Calculated properties

At the DFT-r2SCAN level, Pt2InS3 (P-3m1) shows a calculated band gap of 0.0 eV.
According to DFT-HSE06, Ag2Sc2NpSe6 (C2/m) has a calculated band gap of 1.8 eV.
At the DFT-HSE06 level, BaMg2Se3 (Immm) shows a calculated band gap of 2.4 eV.
At the DFT-HSE06 level, KLi2CeCl6 (R3) shows a calculated band gap of 4.8 eV.
According to DFT-HSE06, C2H20CuLi2N6O22P6 (P-1) has a calculated band gap of 4.1 eV.
According to GW (G0W0 from r2SCAN), Y2AgAuS4 (P-6m2) has a calculated band gap of 3.3 eV.
According to DFT-HSE06, cubic antiperovskite Sr3AsN has a calculated band gap of 1.2 eV.
According to DFT-HSE06, C24H23NO5S (P1) has a calculated band gap of 3.0 eV.